First-principles data

Compound	System	Method	Remark	Total cross section for ionization by electron impact at 10 eV [Å²]	Total cross section for ionization by electron impact at 12 eV [Å²]	Total cross section for ionization by electron impact at 15 eV [Å²]	Total cross section for ionization by electron impact at 20 eV [Å²]	Total cross section for ionization by electron impact at 30 eV [Å²]	Total cross section for ionization by electron impact at 50 eV [Å²]
gaseous MoCl4(OtBu)	name: (tert-butoxo)tetrachloromolybdenum	binary-encounter-Bethe (BEB) theory on Hartree-Fock orbitals with an ωB97M-V threshold	not checked against measurements; its ionization threshold is unsure; Hartree-Fock's electronic state may differ from DFT's	0.105	0.361	2.51	8.47	17.3	24.9
gaseous BMe2(NMe2)	name: (dimethylamino)dimethylborane	binary-encounter-Bethe (BEB) theory on Hartree-Fock orbitals with an ωB97M-V threshold	not checked against measurements	0.154	0.493	1.54	4.92	10.0	14.4
gaseous BMe2(OSiMe3)	name: dimethyl(trimethylsiloxy)borane	binary-encounter-Bethe (BEB) theory on Hartree-Fock orbitals with an ωB97M-V threshold	not checked against measurements	0.0240	0.320	1.55	6.22	13.1	19.0
gaseous Si(NEt2)(OMe)3	name: (diethylamino)trimethoxysilane	binary-encounter-Bethe (BEB) theory on Hartree-Fock orbitals with an ωB97M-V threshold	not checked against measurements	0.295	0.623	2.36	7.63	16.7	24.9
gaseous TiI4	name: titanium tetraiodide	binary-encounter-Bethe (BEB) theory on Hartree-Fock orbitals with an ωB97M-V threshold	not checked against measurements; Hartree-Fock's electronic state may differ from DFT's	0.488	2.23	6.96	13.1	19.7	23.3
gaseous Sn(NH2)4	name: tetraamidotin	binary-encounter-Bethe (BEB) theory on Hartree-Fock orbitals with an ωB97M-V threshold	not checked against measurements	0.209	0.842	2.30	5.16	9.43	13.1
gaseous MnS	name: manganese monosulfide	binary-encounter-Bethe (BEB) theory on Hartree-Fock orbitals with an ωB97M-V threshold	not checked against measurements; its ionization threshold is unsure; Hartree-Fock's electronic state may differ from DFT's	0.741	1.92	3.51	5.34	7.32	8.35
gaseous MoMeF	name: fluoro(methyl)molybdenum	binary-encounter-Bethe (BEB) theory on Hartree-Fock orbitals with an ωB97M-V threshold	not checked against measurements; Hartree-Fock's electronic state may differ from DFT's	0.238	0.656	1.56	3.51	6.19	8.35
gaseous SbClBr	name: bromochloroantimony	binary-encounter-Bethe (BEB) theory on Hartree-Fock orbitals with an ωB97M-V threshold	not checked against measurements	0.265	0.755	2.59	5.58	9.09	11.4
gaseous SnCl2(OtBu)	name: (tert-butoxo)dichlorotin	binary-encounter-Bethe (BEB) theory on Hartree-Fock orbitals with an ωB97M-V threshold	not checked against measurements	0.104	0.321	2.01	6.74	13.6	19.5
gaseous ZnMe(SiMe3)	name: methyl(trimethylsilyl)zinc	binary-encounter-Bethe (BEB) theory on Hartree-Fock orbitals with an ωB97M-V threshold	not checked against measurements	0.425	1.08	2.81	7.12	13.0	17.6
gaseous Ir(O)H2	name: dihydridooxoiridium	binary-encounter-Bethe (BEB) theory on Hartree-Fock orbitals with an ωB97M-V threshold	not checked against measurements; Hartree-Fock's electronic state may differ from DFT's	0.00888	0.189	0.866	2.49	4.85	6.79
gaseous BiPh3	name: triphenylbismuth	binary-encounter-Bethe (BEB) theory on Hartree-Fock orbitals with an ωB97M-V threshold	not checked against measurements	1.32	4.18	8.83	17.5	30.2	40.5
gaseous HCS	name: thioformyl radical	binary-encounter-Bethe (BEB) theory on Hartree-Fock orbitals with an ωB97M-V threshold	not checked against measurements	0.182	0.474	1.23	2.56	4.31	5.60
gaseous GeMe3(OSiH3)	name: trimethyl(siloxy)germane	binary-encounter-Bethe (BEB) theory on Hartree-Fock orbitals with an ωB97M-V threshold	not checked against measurements	0.00222	0.325	1.61	5.54	11.4	16.0
gaseous GeCl2(OH2)	name: aquadichlorogermanium	binary-encounter-Bethe (BEB) theory on Hartree-Fock orbitals with an ωB97M-V threshold	not checked against measurements	0.0171	0.396	1.91	4.66	8.38	11.3